Calculated properties

At the GGA-PBEsol level, P at the bcc W Σ9 (114)[1-10] symmetric tilt GB (areal solute density 1/0.85 nm⁻²) (remark: the same calculation in r2SCAN missed its lab check) shows a minimum segregation energy over all sites, relative to a substitutional site in bulk W (negative if bound) of -2.65 eV.